Relaxed structures from a DFT study of the aqueous equilibrium [Mg(C6H5O7)(H2O)3]⁻ ⇌ [Mg(C6H5O7)(OH)(H2O)2]²⁻ + H⁺; ligand, in any protonation state: citrate

They can include metastable forms and fragments. Learned potentials proposed many of the starting structures.

A dissolved species (6 C, 12 H, 1 Mg and 11 O atoms, charge -2, singlet), relaxed in B3LYP-D4 in a continuum of water:
30
pbc="F F F"
Mg 1.713 0.202 0.645
O -0.202 -0.522 0.005
C -1.145 0.509 -0.333
C -1.107 0.744 -1.867
C -0.862 -0.554 -2.643
O -1.847 -1.273 -2.947
O 0.345 -0.835 -2.93
C -2.541 0.084 0.153
C -2.596 -0.285 1.641
O -1.619 -0.98 2.094
O -3.58 0.069 2.323
C -0.687 1.843 0.323
O 0.531 1.896 0.686
O -1.505 2.781 0.405
H -2.06 1.195 -2.174
H -0.3 1.449 -2.107
H -3.265 0.877 -0.064
H -2.846 -0.812 -0.414
O 2.153 0.378 -1.422
O 1.005 -0.16 2.669
O 3.434 0.854 1.317
O 2.235 -1.885 0.572
H -0.598 -0.953 0.818
H 3.031 0.081 -1.704
H 1.497 -0.073 -2.039
H 1.461 -0.847 3.179
H 0.056 -0.413 2.684
H 4.112 1.055 0.66
H 3.173 -2.083 0.726
H 2.012 -2.34 -0.255

A dissolved species (6 C, 8 H, 1 Mg and 9 O atoms, charge -2, singlet), relaxed in B3LYP-D4 in a continuum of water:
24
pbc="F F F"
Mg 0.492 1.435 -1.2
O 0.98 0.167 0.419
C -0.173 -0.671 0.613
C -1.212 0.113 1.427
C -1.656 1.491 0.919
O -1.017 2.052 -0.035
O -2.626 2.021 1.5
C 0.249 -1.937 1.377
C 1.402 -2.708 0.721
O 1.429 -3.956 0.823
O 2.296 -2.013 0.132
C -0.757 -1.045 -0.788
O -0.373 -0.321 -1.767
O -1.563 -1.989 -0.87
H -2.111 -0.507 1.559
H -0.798 0.277 2.436
H 0.598 -1.629 2.377
H -0.613 -2.598 1.519
O 2.204 2.29 -1.422
O -0.23 2.342 -2.939
H 1.718 -0.49 0.228
H 2.878 2.106 -0.755
H -1.183 2.33 -3.121
H 0.066 3.241 -3.154

A dissolved species (6 C, 10 H, 1 Mg and 10 O atoms, charge -2, singlet), relaxed in B3LYP-D4 in a continuum of water:
27
pbc="F F F"
Mg 0.913 1.365 0.597
O -0.653 0.066 0.217
C -0.123 -1.237 -0.07
C 0.392 -1.294 -1.522
C 1.43 -0.251 -1.955
O 1.683 0.742 -1.197
O 1.972 -0.422 -3.071
C -1.233 -2.279 0.154
C -2.544 -1.977 -0.591
O -2.863 -0.753 -0.747
O -3.246 -2.944 -0.969
C 1.061 -1.465 0.906
O 1.525 -0.424 1.472
O 1.502 -2.623 1.05
H 0.811 -2.292 -1.721
H -0.466 -1.179 -2.206
H -0.876 -3.278 -0.125
H -1.482 -2.307 1.228
O 0.089 2.046 2.568
O -0.157 2.913 -0.381
O 2.333 2.536 1.347
H -0.637 2.687 2.558
H 2.567 3.339 0.865
H -0.356 3.728 0.105
H -0.985 2.669 -0.825
H -1.579 0.057 -0.17
H 0.924 2.578 2.485

A dissolved species (6 C, 14 H, 1 Mg and 12 O atoms, charge -2, singlet), relaxed in B3LYP-D4 in a continuum of water:
33
pbc="F F F"
Mg 0.205 -1.902 -0.158
O 0.192 0.071 0.722
C -0.131 1.465 0.636
C 0.482 2.094 -0.634
C 1.921 1.637 -0.861
O 2.098 0.698 -1.713
O 2.841 2.162 -0.195
C -1.663 1.689 0.694
C -2.399 1.471 -0.631
O -2.893 2.465 -1.21
O -2.468 0.281 -1.095
C 0.493 2.111 1.925
O 0.412 3.349 2.073
O 1.018 1.289 2.729
H 0.446 3.187 -0.524
H -0.118 1.823 -1.511
H -2.071 1.009 1.456
H -1.847 2.721 1.016
O -1.861 -1.855 0.264
O 2.31 -1.616 -0.356
O -0.085 -0.899 -2.006
O 0.237 -3.768 -0.801
O 0.568 -2.453 1.875
H 1.143 -3.221 2.022
H -2.195 -1.02 -0.189
H 2.745 -2.325 -0.853
H 0.367 -3.882 -1.751
H 0.654 -0.237 -2.06
H -0.907 -0.373 -1.897
H -2.363 -2.587 -0.124
H 2.462 -0.787 -0.876
H 0.624 0.017 1.612
H -0.217 -2.614 2.421

A dissolved species (6 C, 10 H, 1 Mg and 10 O atoms, charge -2, singlet), relaxed in B3LYP-D4 in a continuum of water:
27
pbc="F F F"
Mg -0.998 -0.761 -1.162
O 0.851 0.06 -0.509
C 0.604 0.801 0.698
C 0.08 2.19 0.312
C -1.188 2.261 -0.548
O -1.641 1.202 -1.088
O -1.707 3.393 -0.696
C 1.92 0.927 1.483
C 2.6 -0.415 1.786
O 2.487 -1.33 0.904
O 3.252 -0.533 2.85
C -0.474 0.05 1.542
O -1.16 -0.825 0.926
O -0.615 0.363 2.742
H -0.093 2.78 1.225
H 0.873 2.711 -0.25
H 1.754 1.481 2.414
H 2.627 1.514 0.871
O -0.174 -2.743 -0.975
O -2.991 -1.501 -1.192
O -0.736 -0.901 -3.109
H 1.501 -0.648 -0.219
H 0.467 -2.845 -0.254
H 0.275 -3.083 -1.764
H -3.238 -2.052 -1.951
H -3.311 -1.978 -0.41
H -0.963 -0.117 -3.624

A dissolved species with 12 outer waters (6 C, 32 H, 1 Mg and 21 O atoms, charge -2, singlet), relaxed in B3LYP-D4 in a continuum of water:
60
pbc="F F F"
Mg 0.648 1.212 -0.564
O 1.214 0.201 1.2
C 0.1 -0.632 1.566
C -0.971 0.234 2.254
C -1.519 1.429 1.478
O -0.78 1.995 0.608
O -2.671 1.844 1.753
C 0.574 -1.729 2.529
C 1.729 -2.574 1.995
O 1.841 -3.761 2.398
O 2.538 -2.011 1.192
C -0.497 -1.245 0.263
O -0.228 -0.611 -0.816
O -1.207 -2.26 0.344
H -1.808 -0.406 2.562
H -0.526 0.649 3.174
H 0.934 -1.243 3.452
H -0.266 -2.375 2.808
O 2.354 2.08 -0.934
O -0.125 2.045 -2.293
H 1.962 -0.448 1.069
H 3.011 2.103 -0.226
H -1.109 2.057 -2.435
H 0.204 2.968 -2.376
O 1.353 4.323 -1.858
H 1.892 3.551 -1.49
H 1.899 4.747 -2.536
O -3.527 3.371 -0.435
H -2.786 4.006 -0.502
H -3.292 2.841 0.364
O -2.795 1.893 -2.606
H -3.154 2.353 -3.38
H -3.142 2.391 -1.817
O -2.987 -2.933 -1.695
H -2.364 -2.763 -0.953
H -2.748 -2.219 -2.324
O 0.073 -4.886 4.149
H 0.469 -5.744 4.362
H 0.707 -4.469 3.513
O -4.259 0.657 3.65
H -4.982 1.286 3.785
H -3.68 1.083 2.971
O 4.708 -3.086 -0.042
H 3.928 -2.679 0.415
H 5.464 -2.538 0.219
O 3.15 0.269 -2.829
H 2.325 0.14 -3.337
H 2.912 0.95 -2.145
O -1.788 -0.772 -3.059
H -2.259 0.082 -2.982
H -1.214 -0.782 -2.255
O -0.942 4.648 -0.163
H -0.885 3.728 0.183
H -0.202 4.696 -0.801
O 4.056 -5.254 1.678
H 3.254 -4.753 1.962
H 4.472 -4.633 1.045
O 0.625 0.266 -4.299
H 0.448 1.022 -3.697
H -0.131 -0.318 -4.091

A dissolved species with 12 outer waters (6 C, 34 H, 1 Mg and 22 O atoms, charge -2, singlet), relaxed in B3LYP-D4 in a continuum of water:
63
pbc="F F F"
Mg 0.336 0.867 1.098
O -1.146 -0.444 0.502
C -0.597 -1.673 0.016
C -0.03 -1.503 -1.409
C 0.941 -0.357 -1.681
O 1.183 0.516 -0.793
O 1.454 -0.333 -2.832
C -1.709 -2.732 0.004
C -2.953 -2.299 -0.784
O -3.256 -1.067 -0.816
O -3.643 -3.199 -1.336
C 0.553 -2.029 0.991
O 1.055 -1.041 1.615
O 0.932 -3.213 1.087
H 0.465 -2.438 -1.711
H -0.865 -1.362 -2.113
H -1.332 -3.679 -0.398
H -2.04 -2.921 1.04
O -0.548 1.014 3.029
O -0.957 2.364 0.318
O 1.79 2.12 1.677
H -1.302 1.644 3.063
H 2.629 2.008 1.206
H -0.47 3.213 0.212
H -1.387 2.124 -0.54
H -2.038 -0.363 0.073
H 0.118 1.324 3.68
O 3.799 0.973 -3.486
H 2.945 0.508 -3.325
H 3.952 1.395 -2.613
O 2.904 -0.896 3.621
H 2.282 -0.98 2.86
H 2.652 -0.037 4.021
O -5.914 -2.439 -2.643
H -5.083 -2.672 -2.156
H -6.009 -1.484 -2.516
O -2.195 1.405 -1.947
H -2.92 1.941 -2.302
H -2.608 0.552 -1.704
O 2.894 4.611 -1.199
H 2.136 4.607 -0.561
H 2.49 4.735 -2.071
O 0.9 -2.225 -4.716
H 1.461 -1.981 -5.466
H 1.095 -1.543 -4.025
O 2.324 -3.732 3.464
H 1.86 -3.566 2.61
H 2.575 -2.837 3.76
O 1.872 1.674 4.217
H 1.948 1.935 3.233
H 2.146 2.446 4.733
O 3.608 1.933 -0.845
H 3.372 2.879 -0.984
H 2.746 1.457 -0.863
O -2.673 2.686 2.46
H -2.171 2.686 1.612
H -2.644 3.603 2.771
O 0.918 4.324 0.643
H 1.303 3.508 1.131
H 0.781 5.008 1.315
O -2.983 -5.846 -1.262
H -3.735 -6.287 -1.684
H -3.214 -4.883 -1.282

A dissolved species with 12 outer waters (6 C, 36 H, 1 Mg and 23 O atoms, charge -2, singlet), relaxed in B3LYP-D4 in a continuum of water:
66
pbc="F F F"
Mg 1.487 -0.238 1.198
O -0.481 -0.585 0.452
C -1.16 0.581 -0.042
C -1.012 0.631 -1.589
C -0.978 -0.773 -2.178
O -2.063 -1.361 -2.423
O 0.166 -1.299 -2.37
C -2.637 0.516 0.383
C -2.836 0.336 1.886
O -2.101 -0.519 2.473
O -3.729 1.008 2.469
C -0.45 1.849 0.512
O 0.686 1.666 1.052
O -0.991 2.962 0.357
H -1.854 1.199 -2.005
H -0.081 1.143 -1.856
H -3.163 1.406 0.029
H -3.093 -0.359 -0.107
O 2.108 -0.198 -0.82
O 0.606 -0.309 3.178
O 3.298 0.159 1.932
O 1.744 -2.333 1.262
H -1.008 -0.865 1.249
H 3.025 -0.476 -1.05
H 1.48 -0.64 -1.448
H 0.862 -1.06 3.735
H -0.375 -0.327 3.152
H 3.33 0.429 2.859
H 2.714 -2.498 1.215
H 1.343 -2.833 0.509
O -1.938 -4.12 -2.387
H -2.039 -3.138 -2.435
H -1.196 -4.226 -1.764
O 0.571 -3.589 -0.877
H 1.212 -4.146 -1.344
H 0.448 -2.803 -1.461
O -4.471 -0.072 -2.564
H -3.59 -0.517 -2.498
H -4.792 -0.296 -3.449
O 4.793 -0.602 -1.17
H 5.183 -0.483 -2.049
H 4.948 0.248 -0.684
O 4.797 1.606 0.449
H 5.616 1.821 0.919
H 4.234 1.045 1.104
O -5.249 2.832 1.148
H -5.545 3.457 1.826
H -4.697 2.166 1.636
O -3.388 3.97 -0.637
H -4.066 3.605 -0.026
H -2.548 3.565 -0.326
O -4.029 0.621 5.159
H -3.895 0.729 4.183
H -3.43 -0.099 5.406
O 2.703 3.499 0.448
H 1.971 2.916 0.756
H 3.502 2.927 0.495
O 2.286 2.352 -2.122
H 2.421 2.919 -1.334
H 2.189 1.461 -1.725
O 4.514 -2.101 1.295
H 4.769 -1.88 0.38
H 4.144 -1.228 1.632
O 0.114 -3.29 -4.35
H 0.207 -2.543 -3.717
H -0.59 -3.818 -3.929

A dissolved species with 12 outer waters (6 C, 34 H, 1 Mg and 22 O atoms, charge -2, singlet), relaxed in B3LYP-D4 in a continuum of water:
63
pbc="F F F"
Mg -0.665 -0.362 -1.158
O 1.154 0.605 -0.645
C 1.001 1.278 0.613
C 0.355 2.644 0.351
C -1.046 2.611 -0.25
O -1.433 1.572 -0.867
O -1.768 3.634 -0.117
C 2.384 1.461 1.268
C 3.116 0.138 1.477
O 3.208 -0.626 0.455
O 3.568 -0.158 2.609
C 0.038 0.446 1.514
O -0.569 -0.509 0.943
O -0.129 0.793 2.704
H 0.323 3.222 1.284
H 0.999 3.2 -0.351
H 2.278 1.997 2.216
H 2.991 2.08 0.589
O 0.164 -2.272 -1.187
O -2.623 -1.183 -1.188
O -0.576 -0.221 -3.146
H 1.904 -0.028 -0.517
H 0.839 -2.588 -0.541
H 0.328 -2.761 -2.026
H -2.691 -1.825 -1.925
H -2.898 -1.62 -0.354
H -0.876 0.622 -3.509
O 1.754 -1.028 -4.092
H 2.441 -0.899 -3.405
H 0.903 -0.641 -3.717
O 1.92 0.836 4.658
H 1.147 0.901 4.062
H 2.622 0.529 4.044
O 2.386 -2.655 3.405
H 2.854 -1.811 3.244
H 2.198 -2.969 2.497
O -1.297 5.553 1.772
H -1.427 4.85 1.088
H -1.849 5.269 2.516
O 2.086 -3.068 0.594
H 2.655 -3.768 0.24
H 2.624 -2.237 0.542
O -2.911 -1.686 1.528
H -1.982 -1.348 1.462
H -2.849 -2.54 1.981
O 3.927 -0.713 -2.259
H 4.501 -1.488 -2.358
H 3.755 -0.653 -1.296
O -4.008 1.266 -1.819
H -3.133 1.586 -1.501
H -3.894 0.305 -1.704
O 0.503 -3.465 -3.676
H -0.424 -3.2 -3.867
H 1.035 -2.671 -3.931
O -2.915 0.723 3.118
H -3.13 -0.114 2.658
H -1.934 0.755 3.075
O -3.944 2.855 1.616
H -3.252 3.125 0.982
H -3.552 2.103 2.115
O -2.05 -2.283 -3.719
H -1.517 -1.422 -3.606
H -2.623 -2.146 -4.488
